Computed values

Within PBEsol, the (11-20) face of magnesium silicon arsenide in P3m1, no. 156 (t_film = 4.0 Å) is found to have a surface formation energy of 0.35 J m-2.
The (100) face of InGaAlAs3 in Imm2, no. 44 (t_film = 4.1 Å) was studied in PBE (remark: doubtful: it includes the strain energy of another functional's geometry), where its surface formation energy equals 0.48 J m-2.